A Cd_Sb center in Au5Sb (space group No. 155) (1 out of 4) was studied in TPSS (remark: doubtful: it includes the strain energy of another functional's geometry), where its substitutional energy equals -0.87 eV.

Within PBE, a Nb_Mo center in MoReS2Te2 (space group No. 44) (1 out of 4) is found to have a substitutional energy of -0.42 eV.